Computed values

When ordered Ga0.75Al0.25N (space group Pm) (ordering with Pm symmetry, 33% of pairs unlike) is calculated with PW91 (remark: doubtful: it includes the strain energy of another functional's geometry), the energy relative to the Pm order with 38% unlike pairs is 0.347 meV/atom.